Computed values

According to r2SCAN+rVV10, BaLa3S4 (P63/mmc) has a bulk modulus B of 74 GPa. According to r2SCAN, RaRhF5 (Immm) has an energy above hull (E_hull) of 18 meV/atom, an E_coh per atom of 4.38 eV/atom, a mass per unit volume of 6.70 g/cm³ and a ΔHf (incl. SOC) of -2.767 eV/atom. At the r2SCAN level, ScZr4S8 (R-3m) shows a modulus of elasticity in shear of 44.8 GPa, an elastic modulus of 110 GPa, a Poisson's ratio (μ) of 0.22, a mass per unit volume of 3.99 g/cm³, a K of 64.2 GPa and a Ranganathan–Ostoja-Starzewski anisotropy index of 0.53. According to r2SCAN, Pb4Hf2Sb2O13 (Imm2) has a m*h,∥c of 1.1 mₑ, a hole mass along the b-axis of 1.6 mₑ and an effective hole mass parallel to a of 1.6 mₑ. At the r2SCAN level, Li3HF2 (P3m1) shows an average QTAIM charge of Li of 0.89 e, an average QTAIM charge of H of -0.85 e and an average QTAIM charge of F of -0.92 e. At the HSE06 level, half-Heusler ScNiBi shows a calculated electronic band gap of 0.3 eV. At the r2SCAN level, Sc2Rh2Ga3Al (Cm) shows a mean atomic volume of 17 Å^3/atom. According to r2SCAN, NbV2W3 (C2/m) has an imaginary part of the interband dielectric function at 0.5 eV of 80, an imaginary part of the interband dielectric function at 0.75 eV of 41, an imaginary part of the interband dielectric function at 1 eV of 31, an imaginary part of the interband dielectric function at 1.25 eV of 29, an imaginary part of the interband dielectric function at 1.5 eV of 28 and an imaginary part of the interband dielectric function at 2 eV of 24. At the r2SCAN level, ferroelectric cesium dihydrogen arsenate shows an elastic constant C11 of 30.7 GPa, an elastic constant C12 of 26.2 GPa, an elastic constant C13 of 13.3 GPa, an elastic constant C22 of 31.6 GPa, an elastic constant C23 of 13.3 GPa and an elastic constant C33 of 42.9 GPa. At the r2SCAN level, ZrRh2 (Pnma) shows a ρ × λ (worst axis) of 30.1 ×10⁻¹⁶ Ω m². At the r2SCAN level, MoIr2Al8 (Immm) shows a density of states at the Fermi level with spin-orbit coupling of 0.12 per eV per atom. According to r2SCAN, Sc3Mn3Ge2Si (P-62m) has a number of electrons in occupied 4p states per Ge atom of 3.5, a DOS-weighted average of E − EF over occupied Ge 4p states of -2.91 eV, a number of electrons in occupied 3p states per Si atom of 3.5 and a DOS-weighted average of E − EF over occupied Si 3p states of -3.44 eV. According to r2SCAN, Cr3Rh2Ir3 (Immm) has a real part of the relative permittivity at 633 nm of -3.5 and an Im(ε) at 633 nm of 37. According to r2SCAN, CrAu14Sn (Amm2) has a number of electrons in occupied 5p states per Sn atom of 2.9 and a DOS-weighted average of E − EF over occupied Sn 5p states of -4.33 eV. At the r2SCAN level, Ca3Ta3WN8 (R-3m) shows a Ca 3d projected DOS at the Fermi level (states/eV per Ca atom) of 0.18, a Ta 5d projected DOS at the Fermi level (states/eV per Ta atom) of 0.64, a W 5d projected DOS at the Fermi level (states/eV per W atom) of 1.69 and a N 2p projected DOS at the Fermi level (states/eV per N atom) of 0.17. According to r2SCAN+rVV10, FrBiCl14 (P1) has an effective electron mass along a direction 3° from [010] of 24 mₑ.